## Zn4AuLa2Si3 (P-4m2)
r2SCAN results
interband ε2 (0.5 eV): 43
interband ε2 (0.75 eV): 31
interband ε2 (1 eV): 33
interband ε2 (1.25 eV): 29
interband ε2 (1.5 eV): 26
interband ε2 (2 eV): 25